Crystal	System	Method	Remark	Change in the anion's energy on relaxing from the neutral's geometry [eV]
gaseous RhO3	name: rhodium trioxide	ωB97M-V//ωB97X-D3(BJ)	spin-contaminated	-0.11